Simulation summary

## HgSnBi2(11-20) slab (space group R-3m, rhombohedral), 8.8 Å slab
HSE12 results
density of states within about 0.2 eV of the Fermi energy: 0.470 states/eV per atom

## Ta2MoN3 (space group Pmc21)
HISS results
density of states within about 0.4 eV of the Fermi energy: 0.327 states/eV per atom

## rock-salt cadmium oxide, Na(Cd) defect, doped with 12.5% sodium
v2-sregTM results
density of states within about 0.4 eV of the Fermi energy: 0.557 states/eV per atom

## iridium monoboride (IrB), (100)-oriented slab, thickness ≈ 8 Å, Rh substituted for the outermost Ir
PBEsol+DMFT results
largest paramagnetic-state d-shell local moment at long times: 0.094 μ_B
largest equal-time local magnetic moment of any d shell: 1.251 μ_B
quasiparticle mass enhancement: 1.051

## TiSi4C5 (space group Imm2, orthorhombic)
DD-PBE0 results
calculated largest Eg near the Fermi energy: 1.974 eV
calculated E_LUMO − E_HOMO: 1.974 eV

## chalcopyrite AgGaS2 (space group I-42d), Cu substituting for Ga, 1 in 8
r2SCAN meta-GGA results
total magnetization of the cell: 1.925 μ_B
highest spin magnetic moment among all atomic sites: 0.397 μ_B

## Hf3Nb2Mo3C4 (space group P3m1, trigonal), W(Mo) defect (site 2 of 3), 1-in-12 replacement
GGA-PBEsol results
density of states within about 0.4 eV of the Fermi energy: 0.685 states/eV per atom

## KNaCu2Te2 (space group P-3m1, trigonal), Bi(Te) defect, 1-in-8 replacement
HSE06 hybrid DFT results
remark: doubtful
calculated largest Eg near the Fermi energy: 1.174 eV
total magnetization of the cell: 0.000 μ_B
highest spin magnetic moment among all atomic sites: 0.000 μ_B

## Ni3PdAl4 (space group R3, rhombohedral)
r2SCAN meta-GGA results
atomic volume: 12.6 Å3/atom

## BeAgVO4 (space group I-4, tetragonal), neutral Va(Ag) defect, pure-element reservoirs, 35-atom supercell
GGA-PBEsol results
formation energy E_f: 0.71 eV

## SnSi2Ge3 (space group P63mc), neutral Si-on-Ge antisite (next to 3 Si and 1 Sn), 36-atom cell, from the pure elements
r2SCAN meta-GGA results
formation energy E_f: 0.10 eV

## Ru4Pt3(110) slab (space group I4/mmm, tetragonal), 9.5 Å slab
DFT-LDA results
remark: doubtful: it includes the strain energy of another functional's geometry
surface energy γ: 3.38 J/m^2

## MnGaGe(100) slab (space group I4/mmm, tetragonal), 7.8 Å slab
GGA-PBEsol results
magnetic moment per atom: 0.82 Bohr magnetons per atom

## potassium hexabromoiridate(IV) (K2IrBr6) (space group Fm-3m, cubic), (111) surface, 11.7 Å slab
HISS+SOC results
remark: doubtful: it includes the strain energy of another functional's geometry
surface energy γ: 0.06 J/m^2

## CsUZrTe5 (space group Pmma, orthorhombic), neutral Va(Zr) defect, pure-element reservoirs, 32-atom supercell
SevenNet-0 (machine-learned potential) results
formation energy E_f: 2.38 eV

## Cd5Se2STe2 (space group Imm2)
HSE06 hybrid DFT results
atomic volume: 30.6 Å3/atom